DFT results

Crystal & Space group & Theory & Mean electron mass [electron masses] \\
\hline
RuBi4Cl2 & I4/m & r2SCAN+rVV10 & 0.78 \\
AlAg2AsSe4 & No. 82 & r2SCAN+rVV10 & 0.66 \\